{"formula": "TlBrO3", "sg": "R3m", "xc": "rev-vdW-DF2", "mass density [g cm⁻³]": 6.24}
{"formula": "thallous nitrate (TlNO3)", "sg": "Pnma", "measured": "TlNO3 (orthorhombic, Pnma): density 5.56 g/cm³ (single crystal)", "xc": "r2SCAN+rVV10", "mass density [g cm⁻³]": 5.78, "E_hull (compound itself excluded from the hull) [meV/atom]": 14, "cohesive energy of the solid [eV/atom]": 3.76}
{"formula": "Fe2Cs3Cl9", "sg": "R3m", "xc": "r2SCAN+rVV10", "mass density [g cm⁻³]": 3.52, "E_hull (compound itself excluded from the hull) [meV/atom]": -30, "cohesive energy of the solid [eV/atom]": 3.49}
{"formula": "ZrCoNiGa", "sg": "F-43m", "xc": "DFT (r2SCAN)", "mass density [g cm⁻³]": 8.22, "cohesive energy of the solid [eV/atom]": 4.98, "D(E_F) [per eV per atom]": 0.176}
{"formula": "AgSrAs", "sg": "P63/mmc", "xc": "DFT-PBEsol", "mass density [g cm⁻³]": 6.22, "D(E_F) [per eV per atom]": 0.00}
{"formula": "nitrate of soda (NaNO3)", "sg": "C2/c", "measured": "NaNO3 (R-3c): density 2.26 g/cm³ (293 to 298 K), cohesive energy 1795.4 kJ/mol (enthalpy of atomisation at 298 K)", "xc": "DFT (r2SCAN)", "mass density [g cm⁻³]": 2.22, "cohesive energy of the solid [eV/atom]": 3.85}
{"formula": "Ni9In5", "sg": "P-6m2", "xc": "DFT (r2SCAN)", "mass density [g cm⁻³]": 9.05, "E_hull (compound itself excluded from the hull) [meV/atom]": 45, "cohesive energy of the solid [eV/atom]": 3.96, "D(E_F) [per eV per atom]": 0.60}
{"formula": "black phosphorus (P)", "sg": "Cmce", "measured": "density 2.69 g/cm³ (black, orthorhombic, 295 K), cohesive energy 3.43 eV per atom (black phosphorus)", "xc": "DFT-PBE", "mass density [g cm⁻³]": 2.41, "E_hull (compound itself excluded from the hull) [meV/atom]": 36, "cohesive energy of the solid [eV/atom]": 3.48}